Calculated properties

Rb8Pt2As3P [Cm] by WC (remark: doubtful: it includes the strain energy of another functional's geometry) => Rb4PtAs2–Rb4PtP2 mixing energy (R-3m endmembers as reference) -0.405 meV per atom